According to r2SCAN+rVV10, In–Sn–Zn–Al–O glass (19.7 at.% In, 9.5 at.% Sn, 6.7 at.% Zn, 3.6 at.% Al and 60.6 at.% O) (remark: a learned potential made the glass) has a density of 6.408 g/cm³, a Young's modulus of 108.640 GPa, a mean coordination of the cations of 5.372, a mean bond length of 2.087 Å and a formation energy of -1.876 eV/atom.

According to HSE06, platinum replacing zirconium (Pt$_{Zr}$) in ZrO$_{2}$ glass (remark: this method missed its lab check; a learned potential made the glass; often inside a band) has a standard deviation over sites of the vertical level above valence band (charge -3 to -4) of 0.34 eV.

According to r2SCAN+rVV10, Al–Hf–O glass (34.4 at.% Al, 4.7 at.% Hf and 60.9 at.% O) (remark: a learned potential made the glass; this method failed its lab check; its conductivities tend to be low) has a Allen-Feldman thermal conductivity (100 K) of 0.457 W/(m K), a Allen-Feldman thermal conductivity (150 K) of 0.742 W/(m K), a Allen-Feldman thermal conductivity (200 K) of 0.970 W/(m K), a Allen-Feldman thermal conductivity (250 K) of 1.14 W/(m K), a Allen-Feldman thermal conductivity (400 K) of 1.43 W/(m K) and a Allen-Feldman thermal conductivity (500 K) of 1.53 W/(m K).

At the r2SCAN+rVV10 level, SiN$_{1.128}$ glass (2.884 g/cm3) (remark: a learned potential made the glass) shows a Young's modulus of 243.340 GPa, a mean coordination of 3.477, a mean bond length of 1.807 Å, a formation energy of -0.956 eV/atom and a pressure of -6.307 GPa.

According to HSE06, hydrogen replacing oxygen (H$_{O}$) in Y$_{2}$O$_{3}$ glass (mean over sites) (remark: this method failed its lab check; a learned potential made the glass) has an effective correlation energy U (charge 0) of 0.20 eV.

At the r2SCAN+rVV10 level, SbSe glass (atomic ratio Sb:Se = 33:67) (remark: a learned potential made the glass) shows a density of 5.11 g/cm³.

At the r2SCAN level, titanium replacing tin (Ti$_{Sn}$) in SnO$_{2}$ glass (mean over sites, Fermi level at the valence band's top, against ω-Ti and grey Sn) (remark: the same calculation in HSE06 failed its lab check; a learned potential made the glass) shows a formation energy (charge +1) of -4.48 eV and a formation energy (charge 0) of -4.29 eV.

According to HSE06, interstitial O in amorphous SrTiO3 (mean over sites) (remark: this method missed its lab check; a learned potential made the glass; only 3 of 6 sites gave a value; often inside a band) has a vertical level above valence band (charge 0 to +1) of -0.19 eV and a vertical level below conduction band (charge 0 to +1) of 5.05 eV.